First-principles data

Within HSE06 hybrid DFT, a pair made of a Lu atom occupying a Hf lattice site and a Lu atom occupying a Hf lattice site in baddeleyite-type HfO₂ (net magnetization 1 μB (q = +1), 0 μB (q = 0)) (remark: the host also self-traps holes; such energies were too low in their lab check) is found to have a vertical optical transition energy for hole ionization at q = +1 of 1.75 eV.